TASK gives interstitial H near the interface of Al2O3 on Al0.25Ga0.75N(0001) (4.6 Å into the amorphous Al2O3 from interface 2, the N face, (000-1), of Al0.25Ga0.75N against Al2O3, bonded to 1 O at charge +1, bonded to 2 Al at charge -1) (remark: one site in one model; a metastable level in HSE06; the same calculation in HSE06 missed its lab check) an ε(0/-1) − E_VBM, Al₀.₂₅Ga₀.₇₅N of 0.76 eV.
DFT-HSE06 gives N_O near the SiO₂/Al₀.₂₅Ga₀.₇₅N heterointerface on the polar faces (2.2 Å into the amorphous SiO2 from interface 1, the metal face, (0001), of Al0.25Ga0.75N against SiO2, at a site bonded to 2 Si) (remark: one site in one model; includes a wider rearrangement of the stack; this method missed its lab check) an ε(+2/+1) − E_VBM, Al₀.₂₅Ga₀.₇₅N of 0.85 eV, a depth of the (+2/+1) level below the Al₀.₂₅Ga₀.₇₅N conduction band minimum of 2.87 eV, a thermodynamic charge-state transition energy (+2/+1) measured from the valence band top of amorphous SiO₂ of 1.85 eV, a conduction band minimum of amorphous SiO₂ minus the (+2/+1) charge transition level of 5.62 eV, an ε(0/-1) − E_VBM, Al₀.₂₅Ga₀.₇₅N of 1.29 eV and a depth of the (0/-1) level below the Al₀.₂₅Ga₀.₇₅N conduction band minimum of 2.43 eV.
DFT-HSE06 gives a Si dangling bond with three N back-bonds plus an added O atom near the interface between Si₃N₄ and the polar faces of Al₀.₂₅Ga₀.₇₅N (1.0 Å into the amorphous Si3N4 from interface 2, the N face, (000-1), of Al0.25Ga0.75N against Si3N4) (remark: one site in one model; a metastable level; a lower structure may be missing; the passivant also bonds to other atoms; its rebonding leaves an atom further out short of a bond; this method missed its lab check) an ε(+1/0) − E_VBM, Al₀.₂₅Ga₀.₇₅N of 3.08 eV.